Computed values

O vacancy with Mg in place of Hf beside it near the interface of monoclinic HfO2(001) on amorphous SiO2, distance to interface 1 = 0.2 Å, in m-HfO2; HISS (remark: one site in one model; a metastable level in HSE06; a nearby site is lower; a lower state of another sort isn't counted; the same calculation in HSE06 missed its lab check); Et − EV (+1/0, m-HfO2): 1.39 eV; Et − EV (0/-1, m-HfO2): 4.83 eV